Simulation summary

Sc₅Ga₃ (space group Pbam)
functional: DFT-r2SCAN
atomic volume: 20.4 A^3/atom

CsAgCd₂Te₃ (space group Ama2)
functional: r2SCAN+rVV10
atomic volume: 36.5 A^3/atom

KCrVO₆ (space group P2₁)
functional: r2SCAN+U
D_calc: 2.18 g/cm^3
E_hull (compound itself excluded from the hull): 60 meV atom⁻¹

ScIr₃B (space group Pm3̄m)
functional: DFT-PBE
total magnetic moment per atom: 0.00 μB/atom

Li₂SeBr₆ (space group R3̄)
functional: DFT-HSE06
calculated E_gap: 3.19 eV

CoFeF₆ (space group R3̄)
functional: DFT-PBE
maximum on-site magnetic moment: 3.72 μB
volume magnetization μ0M: 0.11 T
energy of the lowest non-ferromagnetic order relative to the ferromagnetic state: -78 meV per magnetic atom

GdAu₂ (space group Cmcm)
functional: DFT-r2SCAN
total magnetic moment per atom: 2.46 μB/atom

TaCo₄P₂ (space group P4₂/mnm)
functional: DFT-r2SCAN
maximum on-site magnetic moment: 1.18 μB
volume magnetization μ0M: 0.66 T
abs((N_↑ − N_↓)/(N_↑ + N_↓)) at EF: 58 %
energy of the lowest non-ferromagnetic order relative to the ferromagnetic state: 11 meV per magnetic atom